Computed values

formula; symmetry; case; method; remark; result
VZnGa2; I-4m2; -; GGA-PBEsol; -; electronic density of states near the Fermi level (within about 0.4 eV) 0.539 states/eV per atom
VFe2NiPt; P2/m; 1 + 1 superlattice; vdW-DF2; doubtful; net magnetic moment μ 0.75 μB per atom